r2SCAN on r2SCAN+rVV10 geometries predicts that a C atom (in C8H10O2Ru; bonded to O and Ru; one of 2 alike) of the adsorbed product of the step Ru(dmbd)(CO)3 → Ru(dmbd)(CO)2* + CO (dmbd = 2,3-dimethylbutadiene) on hydroxylated monoclinic HfO2(-111), with 2.3 terminal OH and 2.3 bridging OH per nm² (coverage 0.76 per nm²) (remark: the product may have lower forms) has a C Bader charge (ground state) of 0.94 e, a Bader charge of C with the core hole (hole charge included) of 0.38 e, a core-hole-induced increase in the adsorbate's Bader electron count (overestimates CT) of 0.14 and a highest minus lowest initial-state C 1s core-level shift (CLS) among like atoms of 0.20 eV.
r2SCAN with semicore states gives an O atom (bonded to 4 In at 2.12 to 2.40 Å) in amorphous In-Ga-Zn oxide (In:Ga:Zn = 4:1:1) (defect-free, quenched sample 5) (remark: such values missed their lab check; a learned potential made the glass) an oxygen-17 quadrupolar coupling C_Q of -3.34 MHz.
LC-ωPBE-D3(BJ)/SMD//B3LYP-D4 with no outer waters and a literature proton hydration energy predicts that the dissociation of [In(C2HO4)(H2O)5]²⁺ into [In(C2O4)(H2O)4]⁺, H2O and H⁺ in water (ligand, in any protonation state: oxalate) (remark: the same calculation in ωB97M-V/SMD missed its lab check; the method's mean absolute error on like measurements is 4.1 log units) has an acidity constant pK_a at 25 °C of -5.1.
r2SCAN+rVV10 gives the band of the Si-H stretch of SiH bonded to Si (one mode per cell) at the reacting site after the step SiH2CH3* → SiH* + CH4(g) (at two bonded surface atoms (Si-SiH2CH3 and Si-H)) on Si(110) surface with all other sites capped by H (slab model with a cell area of 1.3 nm²) (remark: not checked against measurements; the product may have lower forms) a surface-normal component of the infrared intensity per cell of 7.5 km/mol.
TASK predicts that oxygen-vacancy–nitrogen complex near the amorphous HfO2/amorphous SiO2 interface (model no. 2) (1.0 Å from interface 1 on the amorphous HfO2 side) (remark: one site in one model; a metastable level in HSE06; includes a wider rearrangement of the stack; the same calculation in HSE06 missed its lab check) has a Fermi level above the amorphous HfO2 VBM at which charge states +3 and +2 have equal formation energy of 1.45 eV.
PBEsol on r2SCAN geometries predicts that vacancy-assisted Li migration in titanium disilicide (TiSi2) (space group #63) (substituting for Si, with an Si vacancy partner, cell setting a < c < b) (remark: not checked against measurements; activation energies built on it missed their lab check) has a migration energy along [100] of 0.62 eV, an upper bound on the migration barrier within the (010) plane of 0.64 eV, an upper bound on the migration barrier for three-dimensional diffusion of 1.88 eV and an E_saddle,max (solute hops) − E_min (solute–vacancy pair) of 0.23 eV.
HISS gives a Si dangling bond (backed by two Si and one O) with added OH near the interface of HfO2/SiO2 on Si(001) (0.5 Å inside the Si from interface 4, where its bottom (001) surface meets SiO2) (remark: one site in one model; the site was built around H, so may be tight; a lower structure may be missing; not checked against measurements) a dissociation energy into the defect plus a free OH radical (positive if bound), charge 0 conserved of 5.26 eV, an Eb (positive = bound) vs. free OH radical, EF = E_VBM of Si of 4.91 eV, a passivation energy relative to a free OH radical (positive for binding), mid-gap Fermi level in Si of 5.26 eV and an Eb relative to an isolated OH radical (positive if bound), EF at the conduction-band minimum of Si of 5.26 eV.
r2SCAN with half a core hole gives the mean spectrum of 8 random O atoms in amorphous In-Ga-Zn oxide (In:Ga:Zn = 1:1:2) (defect-free, quenched sample 6, 1 eV broadening, energy scale calibrated to ZnO's measured peak) (remark: such values missed their lab check; a learned potential made the glass) an E_onset (O K-edge, σ = 0.25 Mb) of 531.88 eV, a centroid energy of the O K-edge absorption spectrum between 528 and 548 eV of 538.87 eV, a position of the 1st of 2 absorption peaks at the O K edge of 535.1 eV and a position of the 2nd of 2 oxygen K-edge absorption peaks of 537.5 eV.
DFT (r2SCAN) predicts that a nearest-neighbor P_Si–Mg_Si pair in 4H-silicon carbide (4H polytype, charge -1, C1 symmetry, atom: the defect's P, with 4 C as neighbours) has an Einstein wavenumber ν̃_E in the stiffest direction with the remaining atoms held fixed of 563 cm^-1, a middle principal Einstein frequency of the atom with the rest of the lattice held fixed of 503 cm^-1 and a ν̃_E (softest axis, all other atoms fixed) of 498 cm^-1.
hybrid DFT (HSE06) predicts that a Sc_Al center in rhombohedral LAO (space group #167) (M_tot = 1 μ_B at q = +1, M_tot = 0 μ_B at q = 0) (remark: such values missed their lab check) has an energy of the effective phonon mode at charge +1, 1D configuration coordinate for the +1/0 transition of 27 meV, an E(q = 0, Req of q = +1) − E(q = 0, Req of q = 0) of 1.17 eV, a S (q = 0, from the q = +1 geometry) of 29, an energy of the effective phonon mode at charge 0, 1D configuration coordinate for the +1/0 transition of 35 meV and a spectral width of the emission at T = 0 K (e⁻ capture, initial q = +1) of 0.59 eV.
RPBE//r2SCAN+rVV10 gives the reaction Ga(CH3)3(g) → Ga(CH3)2* + CH3* (dissociative adsorption) at two atoms of one trimer (bare As and bare As) on clean (111)B surface of InAs with 2×2 reconstruction (1.92 nm² simulation cell) (remark: not checked against measurements) a precursor-state adsorption energy before reaction (negative = bound) of 0.28 eV and a ΔE_rxn from the separated reactants to the product, at the most favourable site found of 0.18 eV.
r2SCAN+rVV10 predicts that the band of the Si-O stretch of OH bonded to Hf and Si (mixed with the torsion of OH bonded to Si; 2 modes per cell) at the reacting site before the step O-H* + O-Hf(OH)3* → (O)2Hf(OH)2* + H2O (earlier: HfCl4 binds at O-H and loses Cl as HCl, then H2O replaces the grafted group's Cl with OH, releasing HCl (three times)) on amorphous SiO2 surface model (OH coverage = 4.1 nm⁻²) (slab model with a cell area of 1.5 nm²) (remark: not checked against measurements; one small patch, and a learned potential made the glass) has a surface-normal component of the infrared intensity per cell of 16 km/mol.
LAK on r2SCAN geometries predicts that a Zn atom (bonded to 4 O; 3.73 Å from the defect) at an O vacancy (charge 0; the missing O was bonded to 2 In and 2 Zn; nearest metals In at 1.8 Å, In at 1.9 Å, Zn at 2.0 Å, Zn at 2.6 Å and Ga at 3.7 Å) in amorphous multicomponent oxide with In, Ga and Zn cations in a mole ratio of 5:1:6 (remark: such values missed their lab check; a learned potential made the glass) has a C_Q(⁶⁷Zn) of 18.5 MHz.
r2SCAN ΔSCF on r2SCAN+rVV10 geometries gives a Zn atom (bonded to 3 Pt of the surface) of the adsorbed product of the step ZnEt* → Zn* + Et* (earlier: ZnEt2 dissociates at its bond to Et) on pristine Pt(111) (θ = 0.94 nm⁻²) (remark: not checked against measurements; the program warned about the relaxation's electronic state; the product may have lower forms) a work-function-corrected Zn 2p3/2 core-level shift relative to Zn bonded to 2 C in gaseous ZnEt2 (adsorbate-free surface Φ added) of -1.77 eV, an initial-state part of the Zn 2p3/2 shift (relative to Zn bonded to 2 C in gaseous ZnEt2, after adding the adsorbate-free surface's work function) of 1.36 eV and a final-state (screening) part of the Zn 2p3/2 shift (relative to Zn bonded to 2 C in gaseous ZnEt2, after adding the adsorbate-free surface's work function) of -3.13 eV.
r2SCAN+rVV10 predicts that the band of the Al-N stretch of NH2 bonded to Al (mixed with the rock of NH2 bonded to Al; motion of the slab's own bonds; 5 modes per cell) at the reacting site after the step N-H* + MoO2Cl2 → N-MoO2Cl* + HCl on AlN(10-10), with one NH2 on each top Al and one H on each top N (0.9 nm² cell) (remark: the product may have lower forms) has a harmonic vibrational frequency of the band's lowest mode of 724 cm^-1, a harmonic frequency ω of the band's highest-frequency mode of 763 cm^-1, a harmonic wavenumber for polarization perpendicular to the surface of 756 cm^-1 and a band position (harmonic, electric vector parallel to the surface) of 744 cm^-1.
harmonic transition-state theory on r2SCAN+rVV10//rev-vdW-DF2 gives the reaction Ru(tmm)(CO)3* → Ru(CH2C(CH)CH2)(CO)3* + H* on Al-terminated RuAl(100) precovered with 3.1 CH3CH(CH2)CH3 per nm² (1.61 nm² cell, tmm: trimethylenemethane) (remark: the same calculation in rev-vdW-DF2 missed its lab check on clean surfaces' barriers; may be too fast, as any rise to the separated fragments isn't counted) a lg(k_fwd/s⁻¹) at 200 °C of -2.7, a lg(k_fwd/s⁻¹) at 300 °C of -0.1, a lg(k_fwd/s⁻¹) at 400 °C of 1.8 and a log10 of the reactive uptake coefficient at 300 °C, excluding site blocking by the layer of -9.1.
hybrid DFT (HSE06) predicts that interstitial oxygen close to the interface of SiO2 with the (11-20) face of 4H-SiC (distance to interface 2 = 1.0 Å, in a-SiO2, CN(Si) = 2 at q = +2, CN(Si) = 2 at q = -2) (remark: one site in one model; the defect moves or rebonds away from this site; its depth differs with its charge; this method missed its lab check) has a Fermi contact term of the C-13 hyperfine interaction on the highest-spin-density atom, charge state +1 of 186.2 MHz.
PBEsol on r2SCAN+rVV10 geometries gives a short-circuited Mo(110)/wurtzite Al0.67Sc0.33N(0001)/Mo(110) capacitor (8 cation planes thick, ordered alloy with zigzag chains of the rarer cation, bcc Mo strained to fit the film, abrupt single-domain model, with Hf in place of all the outermost cations at its top interface, polarized away from the top interface) (remark: not checked against measurements) an out-of-plane electric field Ez inside the film (negative if antiparallel to P) of 2.4 MV/cm.
r2SCAN+rVV10 on rescaled rev-vdW-DF2 geometries predicts that Zr substituting for one Mo atom 2.3 Å beneath the stepped Mo(321) surface (remark: the same calculation in rev-vdW-DF2 missed its lab check on pure metals; run without spin, though it may be magnetic) has an energy to replace one molybdenum atom with zirconium using the elemental solids as reservoirs of -0.14 eV and a seg. energy (ref. like site at depth 4.0 Å, negative favors this site) of 0.02 eV.
rev-vdW-DF2 predicts that the reaction of adsorbed WF6 with adsorbed AlH3 to form adsorbed WF5 and AlH3F on W(110) (remark: this method puts whole depositions too far uphill; an adsorbed state has a lower form, perhaps behind a barrier) has a ΔE_rxn (species adsorbed separately) of -2.95 eV.
r2SCAN+rVV10 predicts that antipolar orthorhombic (Pbca) HfO2 with S on 1.56% of the anion sites (unstrained Hf32O63S supercell) (remark: not checked against measurements) has a smallest of the three pseudocubic lattice parameters of 5.010 Å, a pseudocubic lattice parameter bpc, with apc ≤ bpc ≤ cpc of 5.057 Å and a longest pseudocubic lattice constant of 5.238 Å.
RPBE predicts that Ge diffusion in bulk Ru (remark: the same calculation in r2SCAN missed its lab check) has an activation energy for migration of the Ge–vacancy pair on Ru sites of 1.91 eV.
optB88-vdW//rev-vdW-DF2 gives the reaction Co(iPr-amd)2* → Co(CH3CH(CH3)NC(CH2)NCH(CH3)CH3)(iPr-amd)* + H* on Si-terminated CoSi2(111) precovered with 0.7 iPr-amd per nm² (1.49 nm² cell, iPr-amd: N,N'-diisopropylacetamidinate) (remark: the same calculation in rev-vdW-DF2 missed its lab check on clean surfaces' barriers; the barrier may be far too high, as the path may not begin at the reactant's lowest pose; the clean surface was searched harder than the layer; it binds differently on the clean surface) a change in transition-state energy from the clean surface, with both energies relative to the gas of 1.62 eV.
r2SCAN+rVV10//rev-vdW-DF2 gives the reaction AlH(acac)* → Al(acac)* + H* on Al/Cu-terminated θ-CuAl2(101) (acac: acetylacetonate) (remark: this method puts whole depositions too far uphill) a ΔE_rxn (species adsorbed separately) of 0.19 eV.
optB88-vdW on rev-vdW-DF2 geometries predicts that an ordered monolayer of the phosphonic acid C11H23O3P (R-PO(OH)2 → RPO3H* + ½ H2, R = undec-10-enyl) on pristine Rh(111) (areal density 4.02 nm⁻², 1-molecule supercell) (remark: this kind of calculation missed its lab check; such changes were mostly too negative; noisy by about 0.05 eV) has a work function shift relative to the uncoated surface of -1.43 eV.
hybrid DFT (HSE06) predicts that an O vacancy with added OH near the Si4O5N2/Si(001) interface (0.3 Å from interface 1 on the amorphous Si4O5N2 side) (remark: one site in one model; its depth differs with its charge) has a net spin magnetic moment in charge state +1 of 0.00 Bohr magnetons.
hybrid DFT (HSE06) gives a nearest-neighbor H_i–S_O pair in β-gallium(III) oxide (space group #12) (O site with Ga coordination number 3 and average bond distance 1.91 Å, supercell moment 0 μB for charge +3, 1 μB for charge +2) (remark: a lower electronic state was found; one charge is never the lowest (negative U); the pair isn't bound at some charges; one vibration describes it poorly; the host also self-traps holes; from an extrapolated curve; such barriers missed their lab check, and real ones can be far lower) a Marcus-theory energy barrier to hole capture, initial charge +2 of 0.06 eV.
RPBE gives O at the Σ5 (001) twist grain boundary in fcc Ir (1.35 solute atoms per nm²) (remark: the same calculation in r2SCAN missed its lab check) an impurity segregation energy at its preferred segregation site, relative to its preferred site in bulk iridium (negative if bound) of -1.33 eV.
HISS gives a near-interfacial O_i defect in the a-HfO2/single-layer WSe2 heterostructure (0.2 Å into the monolayer WSe2 from interface 1, bonded to 1 Hf + 1 Se at charge 0, bonded to 3 Hf at charge -2) (remark: one site in one model; shallow levels aren't counted; the defect moves or rebonds away from this site; its depth differs with its charge) a stable charge state across the band gap of monolayer WSe2 of -2 e.
r2SCAN+rVV10 predicts that a gain peak (mostly the antisymmetric deformation of CH3 bonded to N) in the infrared difference spectrum (after less before, reacting groups only, field normal to the surface, 20 cm-1 line width) of the step SiMe3(NMe2) → SiMe3* + NMe2* on bare Cu(110) surface (slab model with a cell area of 1.1 nm²) (remark: such values missed their lab check in r2SCAN+rVV10; the product may have lower forms) has a harmonic frequency of 1490 cm^-1.
DFT-PBEsol predicts that F interstitial in a stack of monoclinic HfO2(010) between two TiN(001) electrodes with 3.7 more O per nm² (within the electrode, d = 2.3 Å from interface 1, 9.4×10¹³ cm^-2) (remark: one site in one model; the defect moves or rebonds away from this site) has a Bader charge of the F atom of -0.85 e.
HSE06 on r2SCAN geometries predicts that In2O3 (Ia-3) doped on O sites at an atomic ratio Se/(Se + O) = 4.17% (1.9×10²¹ cm⁻³) (regularly spaced neutral dopants, constrained to the pristine r2SCAN cell, no SO coupling) (remark: not checked against measurements) has a conduction electron group velocity as a fraction of the undoped band's at the filling level for one electron per dopant atom, corrected for folding by the dopant superlattice of 0.99, a conduction-band unfolding weight at the nominal Fermi energy for one electron per impurity of 93 %, a projection of the conduction band onto Se atoms at the Fermi energy for one electron per dopant atom of 3.3 % and a percentage contribution of the replaced atom to the undoped conduction band, at the level it would fill to if each dopant gave one electron of 2.0 %.